r²SCAN predicts that the SrLa$_{2}$NiS$_{2}$ (010) surface (#63) (nonmagnetic calculation) has an electron work function of 1.82 eV.

r²SCAN predicts that the L10 PtHg (100) surface has an electron work function of 4.41 eV.

r²SCAN predicts that the AcCo$_{2}$Al$_{9}$ (10-11) surface (#191) (nonmagnetic calculation) has an electron work function of 3.68 eV.

r²SCAN gives the Ti$_{3}$AgAu$_{2}$Al$_{3}$ (100) surface (#63) an electron work function of 3.81 eV.

r²SCAN predicts that the (001) surface of WCrGe (I4/mmm) has an electron work function of 4.69 eV.

r²SCAN gives the V$_{6}$Mo$_{5}$Ru (101) surface (#71) an electron work function of 4.10 eV.

PBEsol gives the W$_{4}$GaB$_{4}$ (001) surface (#71) an electron work function of 4.58 eV.

r²SCAN gives the VRu$_{3}$Ir$_{2}$ (110) surface (#63) an electron work function of 4.96 eV.